gaseous Si(vinyl)F, name: fluoro(vinyl)silicon
functional: G0W0@ωB97X-D3(BJ)//ωB97X-D3(BJ)
vertical ionization energy from occupied level 1 (counted from the HOMO, degenerate levels as one): 9.3 eV
vertical ionization energy from occupied level 2 (counted from the HOMO, degenerate levels as one): 11.1 eV
vertical ionization energy from occupied level 3 (counted from the HOMO, degenerate levels as one): 13.1 eV
vertical ionization energy from occupied level 4 (counted from the HOMO, degenerate levels as one): 14.5 eV
vertical ionization energy from occupied level 5 (counted from the HOMO, degenerate levels as one): 15.5 eV
vertical ionization energy from occupied level 6 (counted from the HOMO, degenerate levels as one): 15.7 eV

gaseous InMe2I, name: iododimethylindium
functional: G0W0@ωB97X-D3(BJ)//ωB97X-D3(BJ)
vertical ionization energy from occupied level 1 (counted from the HOMO, degenerate levels as one): 9.1 eV

gaseous GaEt, name: ethylgallium
functional: G0W0@ωB97X-D3(BJ)//ωB97X-D3(BJ)
vertical ionization energy from occupied level 1 (counted from the HOMO, degenerate levels as one): 7.6 eV

gaseous Si(SH)4, name: tetrakis(sulfanyl)silane
functional: G0W0@ωB97X-D3(BJ)//ωB97X-D3(BJ)
vertical ionization energy from occupied level 1 (counted from the HOMO, degenerate levels as one): 9.9 eV
vertical ionization energy from occupied level 2 (counted from the HOMO, degenerate levels as one): 10.5 eV
vertical ionization energy from occupied level 3 (counted from the HOMO, degenerate levels as one): 11.9 eV
vertical ionization energy from occupied level 4 (counted from the HOMO, degenerate levels as one): 12.7 eV
vertical ionization energy from occupied level 5 (counted from the HOMO, degenerate levels as one): 13.3 eV
vertical ionization energy from occupied level 6 (counted from the HOMO, degenerate levels as one): 14.6 eV

gaseous CHF2OCH3, name: difluoromethyl methyl ether
functional: G0W0@ωB97X-D3(BJ)//ωB97X-D3(BJ)
vertical ionization energy from occupied level 1 (counted from the HOMO, degenerate levels as one): 12.1 eV
vertical ionization energy from occupied level 2 (counted from the HOMO, degenerate levels as one): 13.4 eV
vertical ionization energy from occupied level 3 (counted from the HOMO, degenerate levels as one): 14.2 eV
vertical ionization energy from occupied level 4 (counted from the HOMO, degenerate levels as one): 15.0 eV
vertical ionization energy from occupied level 5 (counted from the HOMO, degenerate levels as one): 15.4 eV
vertical ionization energy from occupied level 6 (counted from the HOMO, degenerate levels as one): 15.8 eV

gaseous Se(OH), name: hydroxoselenium
functional: G0W0@ωB97X-D3(BJ)//ωB97X-D3(BJ)
remark: not checked against measurements
vertical ionization energy from occupied level 1 (counted from the HOMO, degenerate levels as one): 9.2 eV
vertical ionization energy from occupied level 2 (counted from the HOMO, degenerate levels as one): 9.6 eV
vertical ionization energy from occupied level 3 (counted from the HOMO, degenerate levels as one): 10.0 eV
vertical ionization energy from occupied level 4 (counted from the HOMO, degenerate levels as one): 13.0 eV
vertical ionization energy from occupied level 5 (counted from the HOMO, degenerate levels as one): 14.1 eV
vertical ionization energy from occupied level 6 (counted from the HOMO, degenerate levels as one): 14.3 eV

gaseous MoF4Cl, name: chlorotetrafluoromolybdenum
functional: G0W0@ωB97X-D3(BJ)//ωB97X-D3(BJ)
remark: not checked against measurements
vertical ionization energy from occupied level 1 (counted from the HOMO, degenerate levels as one): 10.3 eV
vertical ionization energy from occupied level 2 (counted from the HOMO, degenerate levels as one): 12.8 eV
vertical ionization energy from occupied level 3 (counted from the HOMO, degenerate levels as one): 13.2 eV
vertical ionization energy from occupied level 4 (counted from the HOMO, degenerate levels as one): 13.3 eV
vertical ionization energy from occupied level 5 (counted from the HOMO, degenerate levels as one): 14.5 eV
vertical ionization energy from occupied level 6 (counted from the HOMO, degenerate levels as one): 14.7 eV

gaseous Cu(OH)(dmap), name: (1-dimethylamino-2-propoxo)(hydroxo)copper
functional: G0W0@ωB97X-D3(BJ)//ωB97X-D3(BJ)
remark: not checked against measurements
vertical ionization energy from occupied level 1 (counted from the HOMO, degenerate levels as one): 8.9 eV
vertical ionization energy from occupied level 2 (counted from the HOMO, degenerate levels as one): 9.1 eV
vertical ionization energy from occupied level 3 (counted from the HOMO, degenerate levels as one): 9.4 eV
vertical ionization energy from occupied level 4 (counted from the HOMO, degenerate levels as one): 9.8 eV
vertical ionization energy from occupied level 5 (counted from the HOMO, degenerate levels as one): 9.8 eV
vertical ionization energy from occupied level 6 (counted from the HOMO, degenerate levels as one): 10.2 eV

gaseous NiMe2(tmeda), name: dimethyl(tetramethylethylenediamine)nickel
functional: G0W0@ωB97X-D3(BJ)//ωB97X-D3(BJ)
remark: not checked against measurements
vertical ionization energy from occupied level 1 (counted from the HOMO, degenerate levels as one): 6.0 eV
vertical ionization energy from occupied level 2 (counted from the HOMO, degenerate levels as one): 6.4 eV
vertical ionization energy from occupied level 3 (counted from the HOMO, degenerate levels as one): 7.4 eV
vertical ionization energy from occupied level 4 (counted from the HOMO, degenerate levels as one): 7.8 eV
vertical ionization energy from occupied level 5 (counted from the HOMO, degenerate levels as one): 7.9 eV
vertical ionization energy from occupied level 6 (counted from the HOMO, degenerate levels as one): 10.2 eV

gaseous InH3(PMe3), name: trihydrido(trimethylphosphine)indium
functional: G0W0@ωB97X-D3(BJ)//ωB97X-D3(BJ)
vertical ionization energy from occupied level 1 (counted from the HOMO, degenerate levels as one): 9.4 eV

gaseous Cu(nacnac)(N2), name: (N,N'-dimethyl-2,4-pentanediiminato)(dinitrogen)copper
functional: G0W0@ωB97X-D3(BJ)//ωB97X-D3(BJ)
remark: not checked against measurements
vertical ionization energy from occupied level 1 (counted from the HOMO, degenerate levels as one): 6.8 eV
vertical ionization energy from occupied level 2 (counted from the HOMO, degenerate levels as one): 7.4 eV
vertical ionization energy from occupied level 3 (counted from the HOMO, degenerate levels as one): 8.5 eV
vertical ionization energy from occupied level 4 (counted from the HOMO, degenerate levels as one): 8.7 eV
vertical ionization energy from occupied level 5 (counted from the HOMO, degenerate levels as one): 8.9 eV
vertical ionization energy from occupied level 6 (counted from the HOMO, degenerate levels as one): 9.1 eV

gaseous CoHCl2, name: dichlorohydridocobalt
functional: G0W0@ωB97X-D3(BJ)//ωB97X-D3(BJ)
remark: not checked against measurements
vertical ionization energy from occupied level 1 (counted from the HOMO, degenerate levels as one): 10.8 eV
vertical ionization energy from occupied level 2 (counted from the HOMO, degenerate levels as one): 11.3 eV
vertical ionization energy from occupied level 3 (counted from the HOMO, degenerate levels as one): 11.5 eV
vertical ionization energy from occupied level 4 (counted from the HOMO, degenerate levels as one): 11.9 eV
vertical ionization energy from occupied level 5 (counted from the HOMO, degenerate levels as one): 12.0 eV
vertical ionization energy from occupied level 6 (counted from the HOMO, degenerate levels as one): 12.2 eV

gaseous Mo(NtBu)2, name: bis(tert-butylimido)molybdenum
functional: G0W0@ωB97X-D3(BJ)//ωB97X-D3(BJ)
remark: not checked against measurements; a ground state's spin is unsure
vertical ionization energy from occupied level 1 (counted from the HOMO, degenerate levels as one): 6.5 eV
vertical ionization energy from occupied level 2 (counted from the HOMO, degenerate levels as one): 7.5 eV
vertical ionization energy from occupied level 3 (counted from the HOMO, degenerate levels as one): 8.8 eV
vertical ionization energy from occupied level 4 (counted from the HOMO, degenerate levels as one): 9.4 eV
vertical ionization energy from occupied level 5 (counted from the HOMO, degenerate levels as one): 9.5 eV
vertical ionization energy from occupied level 6 (counted from the HOMO, degenerate levels as one): 9.6 eV

gaseous TiF4(C2H4), name: (ethylene)tetrafluorotitanium
functional: G0W0@ωB97X-D3(BJ)//ωB97X-D3(BJ)
remark: not checked against measurements
vertical ionization energy from occupied level 1 (counted from the HOMO, degenerate levels as one): 11.4 eV
vertical ionization energy from occupied level 2 (counted from the HOMO, degenerate levels as one): 13.8 eV
vertical ionization energy from occupied level 3 (counted from the HOMO, degenerate levels as one): 15.0 eV
vertical ionization energy from occupied level 4 (counted from the HOMO, degenerate levels as one): 15.5 eV
vertical ionization energy from occupied level 5 (counted from the HOMO, degenerate levels as one): 15.6 eV
vertical ionization energy from occupied level 6 (counted from the HOMO, degenerate levels as one): 15.8 eV

gaseous BCl2I, name: dichloroiodoborane
functional: G0W0@ωB97X-D3(BJ)//ωB97X-D3(BJ)
vertical ionization energy from occupied level 1 (counted from the HOMO, degenerate levels as one): 10.2 eV
vertical ionization energy from occupied level 2 (counted from the HOMO, degenerate levels as one): 10.5 eV
vertical ionization energy from occupied level 3 (counted from the HOMO, degenerate levels as one): 11.8 eV
vertical ionization energy from occupied level 4 (counted from the HOMO, degenerate levels as one): 12.4 eV
vertical ionization energy from occupied level 5 (counted from the HOMO, degenerate levels as one): 13.9 eV
vertical ionization energy from occupied level 6 (counted from the HOMO, degenerate levels as one): 14.5 eV

gaseous AsH(NMe2), name: (dimethylamido)hydridoarsenic
functional: G0W0@ωB97X-D3(BJ)//ωB97X-D3(BJ)
remark: not checked against measurements
vertical ionization energy from occupied level 1 (counted from the HOMO, degenerate levels as one): 7.1 eV
vertical ionization energy from occupied level 2 (counted from the HOMO, degenerate levels as one): 9.0 eV
vertical ionization energy from occupied level 3 (counted from the HOMO, degenerate levels as one): 10.1 eV
vertical ionization energy from occupied level 4 (counted from the HOMO, degenerate levels as one): 10.3 eV
vertical ionization energy from occupied level 5 (counted from the HOMO, degenerate levels as one): 10.7 eV
vertical ionization energy from occupied level 6 (counted from the HOMO, degenerate levels as one): 12.6 eV

gaseous Ti(C5Me5)(OMe)3, name: trimethoxo(pentamethylcyclopentadienyl)titanium
functional: G0W0@ωB97X-D3(BJ)//ωB97X-D3(BJ)
remark: not checked against measurements
vertical ionization energy from occupied level 1 (counted from the HOMO, degenerate levels as one): 8.0 eV
vertical ionization energy from occupied level 2 (counted from the HOMO, degenerate levels as one): 9.5 eV
vertical ionization energy from occupied level 3 (counted from the HOMO, degenerate levels as one): 9.7 eV
vertical ionization energy from occupied level 4 (counted from the HOMO, degenerate levels as one): 10.2 eV
vertical ionization energy from occupied level 5 (counted from the HOMO, degenerate levels as one): 10.4 eV
vertical ionization energy from occupied level 6 (counted from the HOMO, degenerate levels as one): 10.7 eV

gaseous Mo(PhEt)2, name: bis(ethylbenzene)molybdenum
functional: G0W0@ωB97X-D3(BJ)//ωB97X-D3(BJ)
remark: not checked against measurements
vertical ionization energy from occupied level 1 (counted from the HOMO, degenerate levels as one): 5.1 eV
vertical ionization energy from occupied level 2 (counted from the HOMO, degenerate levels as one): 6.1 eV
vertical ionization energy from occupied level 3 (counted from the HOMO, degenerate levels as one): 9.2 eV
vertical ionization energy from occupied level 4 (counted from the HOMO, degenerate levels as one): 9.5 eV
vertical ionization energy from occupied level 5 (counted from the HOMO, degenerate levels as one): 9.7 eV
vertical ionization energy from occupied level 6 (counted from the HOMO, degenerate levels as one): 10.0 eV

gaseous CoCp(CO)(N2), name: carbonyl(cyclopentadienyl)(dinitrogen)cobalt
functional: G0W0@ωB97X-D3(BJ)//ωB97X-D3(BJ)
remark: not checked against measurements; a ground state's spin is unsure
vertical ionization energy from occupied level 1 (counted from the HOMO, degenerate levels as one): 7.0 eV
vertical ionization energy from occupied level 2 (counted from the HOMO, degenerate levels as one): 7.3 eV
vertical ionization energy from occupied level 3 (counted from the HOMO, degenerate levels as one): 7.9 eV
vertical ionization energy from occupied level 4 (counted from the HOMO, degenerate levels as one): 9.1 eV
vertical ionization energy from occupied level 5 (counted from the HOMO, degenerate levels as one): 9.6 eV
vertical ionization energy from occupied level 6 (counted from the HOMO, degenerate levels as one): 9.6 eV

gaseous Ir(CNMe), name: (methyl isocyanide)iridium
functional: G0W0@ωB97X-D3(BJ)//ωB97X-D3(BJ)
remark: not checked against measurements
vertical ionization energy from occupied level 1 (counted from the HOMO, degenerate levels as one): 7.0 eV
vertical ionization energy from occupied level 2 (counted from the HOMO, degenerate levels as one): 7.5 eV
vertical ionization energy from occupied level 3 (counted from the HOMO, degenerate levels as one): 7.8 eV
vertical ionization energy from occupied level 4 (counted from the HOMO, degenerate levels as one): 8.0 eV
vertical ionization energy from occupied level 5 (counted from the HOMO, degenerate levels as one): 8.5 eV
vertical ionization energy from occupied level 6 (counted from the HOMO, degenerate levels as one): 12.7 eV

gaseous SeCl(OSiMe3), name: chloro(trimethylsiloxo)selenium
functional: G0W0@ωB97X-D3(BJ)//ωB97X-D3(BJ)
vertical ionization energy from occupied level 1 (counted from the HOMO, degenerate levels as one): 8.8 eV
vertical ionization energy from occupied level 2 (counted from the HOMO, degenerate levels as one): 10.8 eV
vertical ionization energy from occupied level 3 (counted from the HOMO, degenerate levels as one): 11.1 eV
vertical ionization energy from occupied level 4 (counted from the HOMO, degenerate levels as one): 11.8 eV
vertical ionization energy from occupied level 5 (counted from the HOMO, degenerate levels as one): 12.1 eV
vertical ionization energy from occupied level 6 (counted from the HOMO, degenerate levels as one): 12.3 eV

gaseous GaCl3(CO), name: carbonyltrichlorogallium
functional: G0W0@ωB97X-D3(BJ)//ωB97X-D3(BJ)
vertical ionization energy from occupied level 1 (counted from the HOMO, degenerate levels as one): 11.7 eV

gaseous AlCl(PH3), name: chloro(phosphine)aluminium
functional: G0W0@ωB97X-D3(BJ)//ωB97X-D3(BJ)
vertical ionization energy from occupied level 1 (counted from the HOMO, degenerate levels as one): 8.5 eV

gaseous Mo(CO)5(SMe2), name: pentacarbonyl(dimethyl sulfide)molybdenum
functional: G0W0@ωB97X-D3(BJ)//ωB97X-D3(BJ)
remark: not checked against measurements
vertical ionization energy from occupied level 1 (counted from the HOMO, degenerate levels as one): 7.5 eV
vertical ionization energy from occupied level 2 (counted from the HOMO, degenerate levels as one): 7.9 eV
vertical ionization energy from occupied level 3 (counted from the HOMO, degenerate levels as one): 10.2 eV
vertical ionization energy from occupied level 4 (counted from the HOMO, degenerate levels as one): 12.4 eV
vertical ionization energy from occupied level 5 (counted from the HOMO, degenerate levels as one): 13.4 eV
vertical ionization energy from occupied level 6 (counted from the HOMO, degenerate levels as one): 13.6 eV